First-principles data

rutile SnO2 (space group P42/mnm), Fe on Sn's site, charge +1, spin 3/2, about D2h symmetry, nucleus: Sn with 6 O at 2.06 to 2.09 Å, 5.86 Å from the atom with the most spin, mean of 4 alike by HSE06 (remark: the ground state is unsure; the isotropic part lacks core polarization) → tin-119 hyperfine tensor eigenvalue with the smallest absolute value -1.98 MHz, intermediate-magnitude principal value of the ¹¹⁹Sn hyperfine tensor -2.03 MHz, A(¹¹⁹Sn) principal value (largest in magnitude) -3.05 MHz